First-principles data

InBi2AsTa4O16 (P1) | rVV10 (remark: doubtful: it includes the strain energy of another functional's geometry) | energy of mixing from InBiTa2O8 and BiAsTa2O8 in the P-1 structure 3.401 meV/atom